1. a Ge dangling bond (backed by three Ge) near the interface of GeO2 on Ge(001), 0.9 Å into the Ge from interface 1, total charge 0, reaction: Ge-H + H′2 → Ge-H′ + HH′: r2SCAN (remark: one path at one site in one model; only H's modes are counted; not checked against measurements) change in forward barrier height due to zero-point energy, for hydrogen -0.078 eV, change in forward barrier height due to zero-point energy, deuterated -0.055 eV, zero-point shift of the backward barrier, protium -0.044 eV, ΔZPE of the reverse barrier with deuterium -0.031 eV, zero-point energy of the products minus that of the reactants, with hydrogen -0.034 eV, ZPE correction to the reaction energy (D) -0.024 eV
2. threefold-coordinated Si atom (C_3≡Si•) near the interface of SiO2 on polar 4H-SiC faces, 0.8 Å into the 4H-SiC from interface 1, the Si face, (0001), of 4H-SiC against SiO2, total charge 0, reaction: Si• + H2O → Si-OH + H: r2SCAN (remark: one path at one site in one model; the released atom ends up bonded, not free; only H's modes are counted, with one too many at the saddle; not checked against measurements) change in forward barrier height due to zero-point energy, for hydrogen -0.028 eV, change in forward barrier height due to zero-point energy, deuterated -0.020 eV, zero-point shift of the backward barrier, protium -0.001 eV, ΔZPE of the reverse barrier with deuterium -0.001 eV, zero-point energy of the products minus that of the reactants, with hydrogen -0.027 eV, ZPE correction to the reaction energy (D) -0.019 eV
3. O vacancy near the interface of SiO2 on Si-strained Si0.75Ge0.25(001), 2.0 Å into the amorphous SiO2 from interface 1, total charge 0, reaction: Si-Si + H2 → Si-H + H-Si: r2SCAN (remark: one path at one site in one model; may include a change elsewhere in the stack; the reactants have a lower arrangement; only H's modes are counted; not checked against measurements) change in forward barrier height due to zero-point energy, for hydrogen -0.020 eV, change in forward barrier height due to zero-point energy, deuterated -0.014 eV, zero-point shift of the backward barrier, protium -0.105 eV, ΔZPE of the reverse barrier with deuterium -0.074 eV, zero-point energy of the products minus that of the reactants, with hydrogen 0.084 eV, ZPE correction to the reaction energy (D) 0.060 eV
4. Si dangling bond with two Si and one O back bonds near the interface of Si(001) with a HfO2/SiO2 stack, 0.5 Å into the Si from interface 4, the lower (001) face of Si against SiO2, total charge 0, reaction: Si• + H2O → Si-OH + H: r2SCAN (remark: one path at one site in one model; the released atom ends up bonded, not free; only H's modes are counted; not checked against measurements) change in forward barrier height due to zero-point energy, for hydrogen -0.219 eV, change in forward barrier height due to zero-point energy, deuterated -0.155 eV, zero-point shift of the backward barrier, protium -0.126 eV, ΔZPE of the reverse barrier with deuterium -0.089 eV, zero-point energy of the products minus that of the reactants, with hydrogen -0.092 eV, ZPE correction to the reaction energy (D) -0.065 eV
5. oxygen vacancy near the a-HfO2/a-In2O3 interface, 0.5 Å into the amorphous In2O3 from interface 2, total charge 0, reaction: the O vacancy + H2 → 2 H on its cations: r2SCAN (remark: one path at one site in one model; only H's modes are counted, with one too many at the saddle; not checked against measurements) change in forward barrier height due to zero-point energy, for hydrogen -0.033 eV, change in forward barrier height due to zero-point energy, deuterated -0.023 eV, zero-point shift of the backward barrier, protium -0.044 eV, ΔZPE of the reverse barrier with deuterium -0.031 eV, zero-point energy of the products minus that of the reactants, with hydrogen 0.011 eV, ZPE correction to the reaction energy (D) 0.008 eV
6. regular In-O bond near the a-Al2O3/a-InGaZnO4 interface, 3.3 Å into the amorphous InGaZnO4 from interface 2, total charge 0, reaction: In-O + H2 → In-H + H-O: r2SCAN (remark: one path at one site in one model; may include a change elsewhere in the stack; the products have a lower arrangement; only H's modes are counted, with one too many at the saddle; not checked against measurements) change in forward barrier height due to zero-point energy, for hydrogen 0.033 eV, change in forward barrier height due to zero-point energy, deuterated 0.023 eV, zero-point shift of the backward barrier, protium -0.030 eV, ΔZPE of the reverse barrier with deuterium -0.021 eV, zero-point energy of the products minus that of the reactants, with hydrogen 0.062 eV, ZPE correction to the reaction energy (D) 0.044 eV
7. SiO2 on Si(001), model 3, Si dangling bond (backed by three Si, a model of the Pb1 centre) near the interface, 1.0 Å into the Si from interface 1, total charge 0, reaction: Si• + H2 → Si-H + H: r2SCAN (remark: one path at one site in one model; only H's modes are counted; the same calculation in HSE06 missed its lab check) change in forward barrier height due to zero-point energy, for hydrogen -0.127 eV, change in forward barrier height due to zero-point energy, deuterated -0.090 eV, zero-point shift of the backward barrier, protium 0.008 eV, ΔZPE of the reverse barrier with deuterium 0.006 eV, zero-point energy of the products minus that of the reactants, with hydrogen -0.134 eV, ZPE correction to the reaction energy (D) -0.095 eV
8. an N dangling bond (backed by three Al) near the interface of Al2O3 on Al0.25Ga0.75N(0001), 1.1 Å into the Al0.25Ga0.75N from interface 2, the N face, (000-1), of Al0.25Ga0.75N against Al2O3, total charge 0, reaction: N• + H2 → N-H + H: r2SCAN (remark: one path at one site in one model; the start was held apart, and is no minimum; the H2 is bound to the site; the released atom ends up bonded, not free; a doubtful saddle; no saddle lies above both ends; only H's modes are counted; not checked against measurements) change in forward barrier height due to zero-point energy, for hydrogen 0.000 eV, change in forward barrier height due to zero-point energy, deuterated 0.000 eV, zero-point shift of the backward barrier, protium -0.058 eV, ΔZPE of the reverse barrier with deuterium -0.041 eV, zero-point energy of the products minus that of the reactants, with hydrogen 0.058 eV, ZPE correction to the reaction energy (D) 0.041 eV
9. oxygen vacancy near the a-HfO2/a-InGaZn4O7 interface, 6.6 Å into the amorphous InGaZn4O7 from interface 2, total charge 0, reaction: the O vacancy + H2 → 2 H on its cations: r2SCAN (remark: one path at one site in one model; only H's modes are counted; not checked against measurements) change in forward barrier height due to zero-point energy, for hydrogen -0.131 eV, change in forward barrier height due to zero-point energy, deuterated -0.092 eV, zero-point shift of the backward barrier, protium -0.103 eV, ΔZPE of the reverse barrier with deuterium -0.073 eV, zero-point energy of the products minus that of the reactants, with hydrogen -0.028 eV, ZPE correction to the reaction energy (D) -0.020 eV
10. As dangling bond bonded to three Ga in the HfO2/GaAs(110) interfacial region, 1.2 Å into the GaAs from interface 2, the lower (110) face of GaAs against HfO2, total charge +1, reaction: As-H + H in a bond of the channel → bare As + H2: r2SCAN (remark: one path at one site in one model; the bonds that change differ from those named; the H2 is bound to the site; the end is hardly a minimum; the products have a lower arrangement; a lower spin state wasn't relaxed; only H's modes are counted, with one too many at the saddle; not checked against measurements) change in forward barrier height due to zero-point energy, for hydrogen -0.051 eV, change in forward barrier height due to zero-point energy, deuterated -0.036 eV, zero-point shift of the backward barrier, protium -0.029 eV, ΔZPE of the reverse barrier with deuterium -0.020 eV, zero-point energy of the products minus that of the reactants, with hydrogen -0.022 eV, ZPE correction to the reaction energy (D) -0.016 eV
11. As DB (neighbors: 2 Ga, 1 Al) near the Al2O3/GaAs(001) interface (As-terminated GaAs), 1.0 Å into the GaAs from interface 2, the lower As-terminated (001) face of GaAs against Al2O3, total charge 0, reaction: As• + H2 → As-H + H: r2SCAN (remark: one path at one site in one model; the released atom ends up bonded, not free; only H's modes are counted, with one too many at the saddle; not checked against measurements) change in forward barrier height due to zero-point energy, for hydrogen -0.058 eV, change in forward barrier height due to zero-point energy, deuterated -0.041 eV, zero-point shift of the backward barrier, protium -0.053 eV, ΔZPE of the reverse barrier with deuterium -0.038 eV, zero-point energy of the products minus that of the reactants, with hydrogen -0.005 eV, ZPE correction to the reaction energy (D) -0.004 eV
12. regular O atom near the interface of amorphous Al2O3 on bixbyite In2O3(001), 5.1 Å into the amorphous Al2O3 from interface 2, total charge +1, reaction: O-H → H on another O, sought towards the channel's middle: r2SCAN (remark: one path at one site in one model; the reactants have a lower arrangement; only H's modes are counted; not checked against measurements) change in forward barrier height due to zero-point energy, for hydrogen -0.142 eV, change in forward barrier height due to zero-point energy, deuterated -0.100 eV, zero-point shift of the backward barrier, protium -0.133 eV, ΔZPE of the reverse barrier with deuterium -0.094 eV, zero-point energy of the products minus that of the reactants, with hydrogen -0.008 eV, ZPE correction to the reaction energy (D) -0.006 eV